Calculated properties

Calculations on Fe2Si5 [P4/mmm] with MACE-MPA-0 (machine-learned potential) yield a formation energy from the elements of -0.26 eV/atom.